Simulation summary

Compound; Space group; System; Method; Remark; Result
MgRh3In2; P-3m1; (11-20) surface, 8.9 Å film; PET-OMat-S (machine-learned potential); -; surface energy 1.4 J/m^2
YAu₂Ga₂(100) slab; P4/nmm; 4.3 Å film; MS1; doubtful: the cells may differ in a second way, such as a distortion that only some of them made, so their differences needn't come from the stated change; N(E) within ~0.2 eV of EF 0.731 states/eV per atom
Pt₃Pd₇(100) slab; C2/m; 20.6 Å film; MS-PBEl; doubtful: it includes the strain energy of another functional's geometry; surface energy 1.9 J/m^2
InGa4AsSb4; R3m; -; PET-OMat-S (machine-learned potential); without LO-TO splitting; highest phonon wavenumber at q = 0 (without LO–TO splitting) 232 1/cm